compound & space group & case & theory & remark & result \\
\hline
C4H4O2 & P-1 & P = 1 GPa & HSE06+D3 & without LO-TO splitting & highest zone-center phonon frequency 3150 cm-1 \\
CaZn3Se3Te & R3m & - & r2SCAN & - & volume 27 Å³/atom \\
SrBaZrVO6 & F-43m & - & PBEsol & - & volume 13 Å³/atom \\
BaMgAg2Ta2O8 & P-3 & - & N12 & doubtful & hole mass (harmonic mean over directions) 4.815 m_e \\
Al8Ge (aluminum germanide) & I4/mmm & - & PET-MAD-S 1.6 (machine-learned potential) & - & lowest optical phonon at the zone centre (negative if imaginary) 78.42 cm⁻¹ \\
Ba6Cr3O14 (barium chromium oxide) & P3 & at the lattice parameters of Ba6Mo3O14 & PBEsol & - & net magnetic moment 0.1 μB/atom \\
Zr3Ru2Fe & P4/mmm & at 12 GPa & PBEsol & - & net magnetic moment 0.0 μB/atom \\
NbZrSe2Te2 & C2/m & - & HSE06+D3(BJ) & - & density of states within about 0.2 eV of the Fermi level 0.412 states/eV per atom \\
intermetallic W3Mo3Pt2 & P-4m2 & (001)-plane biaxial strain: +2.4%, cell clamped out of plane & PBEsol & - & density of states within about 0.2 eV of the Fermi level 0.857 states/eV per atom; energy relative to the unstrained cell 33.26 meV/atom; mean in-plane stress, positive in tension 13.98 GPa \\
HoY2O4I & P4/mmm & - & MACE-MPA-0 (machine-learned potential) & without LO-TO splitting & highest zone-center phonon frequency 550 cm-1 \\
intermetallic AlWMo2Co12 & P-6m2 & - & r2SCAN & doubtful: a missing or small moment may come from starting with too little spin, or none & density of states within about 0.4 eV of the Fermi level 0.942 states/eV per atom \\
C5H4N2O2 & P2_1/m & - & HSE06+D3(BJ) & - & calculated band gap 4.4 eV \\
Sr2CaRuO6 (strontium calcium ruthenium oxide) & I4/m & biaxially strained by -2.4% in the (001) plane & LDA & - & density of states within about 0.2 eV of the Fermi level 0.430 states/eV per atom; spin polarisation near the Fermi level 50.82 %; largest spin moment on one atom 0.882 μB; energy relative to the unstrained cell 10.81 meV/atom; mean in-plane stress, positive in tension -5.997 GPa \\
Al2GaSe3 & C2/m & - & HSE06+D3 & - & mean distance from the Se site to its 3 nearest neighbours 2.457 Å \\
HfV2SiC4 & P3m1 & P = 4 GPa & PET-OMAD-S (machine-learned potential) & - & volume 12 Å³/atom \\
P2S2Te & I4/mmm & - & r2SCAN-L & - & calculated band gap 0.0 eV \\